| Compound | Symmetry | Functional | ΔHf [eV per atom] |
|---|---|---|---|
| CuScZn | No. 187 | DFT-r2SCAN | -0.30 |
| AlCu4S4 | No. 121 | DFT-r2SCAN | -0.47 |
| AlIr4Si3Sr2 | No. 115 | DFT-r2SCAN | -0.89 |
| C11H24N2O4 | P1 | r2SCAN+rVV10 | -0.40 |
| Ge4SnSr2Zn3 | No. 115 | DFT-r2SCAN | -0.33 |
| TaV2Mo8 | C2/m | DFT-r2SCAN | -0.10 |
| PdPtRuTa | No. 47 | DFT-r2SCAN | -0.50 |
| Ca2FeO6Zn | No. 148 | r2SCAN+U | -2.02 |
| CsKBiO3 | C2/c | DFT-r2SCAN | -1.37 |
| Y4Sn2Sb | I-42d | DFT-r2SCAN | -0.99 |
| AsCdSbSn | No. 160 | r2SCAN+rVV10 | -0.10 |
| Ir2La5Sn | No. 140 | DFT-r2SCAN | -0.78 |
| Pb4CrSb3O13 | R3m | r2SCAN+U | -1.70 |
| Sr2BiAs2 | P4/mbm | r2SCAN+rVV10 | -0.98 |
| V5P4 | I4/m | DFT-r2SCAN | -0.83 |
| BaHoIO6 | P312 | DFT-r2SCAN | -2.09 |